[r2SCAN+U] TlNpVO6 in C2: nearest-neighbour bond length d(V–O) = 1.70 Å, nearest-neighbour bond length d(Np–O) = 1.77 Å, nearest-neighbour bond length d(Tl–O) = 2.84 Å
[DFT (r2SCAN)] Zr3CoIn in C2/m: Co–Co nearest-neighbor distance = 2.52 Å, nearest-neighbour bond length d(Zr–Co) = 2.56 Å, In–In nearest-neighbor distance = 3.01 Å
[DFT (r2SCAN)] LaNiCuGe2 in P4/nmm: nearest-neighbour bond length d(Ni–Ge) = 2.41 Å, nearest-neighbour bond length d(Cu–Ge) = 2.50 Å, nearest-neighbour bond length d(La–Ge) = 3.19 Å
[DFT (r2SCAN)] CsTl2InF6 in R-3m: nearest-neighbour bond length d(In–F) = 2.09 Å, nearest-neighbour bond length d(Tl–F) = 2.64 Å, nearest-neighbour bond length d(Cs–F) = 2.97 Å
[DFT (r2SCAN)] Sc3Zn3In2 in Cmcm: Zn–Zn nearest-neighbor distance = 2.39 Å, nearest-neighbour bond length d(Zn–In) = 2.62 Å, nearest-neighbour bond length d(Sc–Zn) = 2.88 Å
[DFT (r2SCAN)] Y2CoNiB2N2 in P-4m2: nearest-neighbour bond length d(B–N) = 1.49 Å, nearest-neighbour bond length d(Co–B) = 2.08 Å, nearest-neighbour bond length d(Ni–B) = 2.08 Å, nearest-neighbour bond length d(Y–N) = 2.36 Å
[DFT (r2SCAN)] Mg2Cu6Sb5 in I4/mmm: nearest-neighbour bond length d(Cu–Sb) = 2.57 Å, nearest-neighbour bond length d(Mg–Cu) = 2.79 Å
[r2SCAN+rVV10] C14H9CuNO5 in P21: nearest-neighbour bond length d(H–C) = 1.08 Å, nearest-neighbour bond length d(C–O) = 1.23 Å, nearest-neighbour bond length d(N–C) = 1.35 Å, C–C nearest-neighbor distance = 1.37 Å, nearest-neighbour bond length d(Cu–O) = 1.91 Å
[DFT (r2SCAN)] La3Rh4Sn2 in C2/m: nearest-neighbour bond length d(Rh–Sn) = 2.67 Å, nearest-neighbour bond length d(La–Rh) = 2.90 Å
[DFT (r2SCAN)] RuCuZnGa in Pmmm: nearest-neighbour bond length d(Cu–Zn) = 2.55 Å, nearest-neighbour bond length d(Ru–Ga) = 2.55 Å
[DFT (r2SCAN)] YPd4Sn12 in Im-3: nearest-neighbour bond length d(Pd–Sn) = 2.66 Å, nearest-neighbour bond length d(Y–Sn) = 3.56 Å
[DFT (r2SCAN)] Ti4CrAu3 in P4/mmm: nearest-neighbour bond length d(Ti–Cr) = 2.61 Å, nearest-neighbour bond length d(Ti–Au) = 2.79 Å
[DFT (r2SCAN)] FeAs in P63/mmc: nearest-neighbour bond length d(Fe–As) = 2.49 Å
[r2SCAN+U] Ca8Mn5Ti3O23 in Pmm2: nearest-neighbour bond length d(Ti–O) = 1.80 Å, nearest-neighbour bond length d(Mn–O) = 1.84 Å, nearest-neighbour bond length d(Ca–O) = 2.33 Å
[DFT (r2SCAN)] CuNiSe2 in Pc: nearest-neighbour bond length d(Ni–Se) = 2.38 Å, nearest-neighbour bond length d(Cu–Se) = 2.44 Å
[DFT (r2SCAN)] ScPd3 in P63/mmc: Pd–Pd nearest-neighbor distance = 2.79 Å, nearest-neighbour bond length d(Sc–Pd) = 2.80 Å
[DFT (r2SCAN)] CuNiZrTe3 in C2/m: nearest-neighbour bond length d(Ni–Te) = 2.56 Å, nearest-neighbour bond length d(Cu–Te) = 2.57 Å, nearest-neighbour bond length d(Zr–Te) = 2.78 Å
[DFT (r2SCAN)] NiPd2Pt6 in C2/m: nearest-neighbour bond length d(Ni–Pt) = 2.68 Å, Pt–Pt nearest-neighbor distance = 2.71 Å, Pd–Pd nearest-neighbor distance = 2.75 Å
[DFT (r2SCAN)] Y4Nb2Zn3C3 in C2/c: nearest-neighbour bond length d(Nb–C) = 2.12 Å, Zn–Zn nearest-neighbor distance = 2.48 Å, nearest-neighbour bond length d(Y–C) = 2.52 Å
[DFT (r2SCAN)] Pd4AuIn in C2/m: nearest-neighbour bond length d(Pd–In) = 2.80 Å, nearest-neighbour bond length d(Pd–Au) = 2.81 Å, Pd–Pd nearest-neighbor distance = 2.81 Å
[r2SCAN+rVV10] C18H8N2 in P21/c: nearest-neighbour bond length d(C–H) = 1.08 Å, C–C nearest-neighbor distance = 1.22 Å, nearest-neighbour bond length d(C–N) = 1.34 Å
[DFT (r2SCAN)] Ni6PtB3 in P21/m: nearest-neighbour bond length d(Ni–B) = 1.95 Å, nearest-neighbour bond length d(Pt–B) = 2.20 Å
[r2SCAN+rVV10] EuIn2Se2S2 in Cccm: nearest-neighbour bond length d(In–S) = 2.45 Å, nearest-neighbour bond length d(In–Se) = 2.61 Å, nearest-neighbour bond length d(Eu–S) = 3.11 Å
[DFT (r2SCAN)] V2CuSn in P4/mmm: nearest-neighbour bond length d(Cu–Sn) = 2.70 Å, V–V nearest-neighbor distance = 2.70 Å